compound & symmetry & case & functional & ionization energy [eV] \\
\hline
cotunnite HfO$_{2}$ & Pnma & (001) facet, 13.0 Å film & HSE06@PBE & 8.89 \\